Simulation summary

- monoclinic HfO2 (space group P21/c, monoclinic), iridium incorporated on the hafnium sublattice (Ir(Hf)), in its lowest form at each charge: HSE06 (remark: the spin is unsure; not checked against measurements) (0/+1) defect level above the top of the valence band 1.64 eV, linear pressure coefficient of ε(+1/0) − E_VBM 24 meV/GPa, shift per unit pressure of the (+1/0) trap depth measured from the conduction band edge, EC − ET -23 meV/GPa